Computed values

compound & space group & system & method & result \\
\hline
cubic ordered Sc$_{0.75}$In$_{0.25}$N & Pm$\bar{3}$m & -1% (001) biaxial strain & DFT-PBEsol & density 5.557 g/cm³; mean distance to the nearest neighbour 2.239 Å; shortest distance from N to its first shell of neighbours 2.239 Å; longest distance from N to its first shell of neighbours 2.277 Å; strain normal to the (001) plane 0.672 % \\
monoclinic Nb-V-Pt compound Nb$_2$V$_2$Pt & P2/m & - & PET-MAD-S 1.6 (machine-learned potential) & formation energy -0.2 eV per atom \\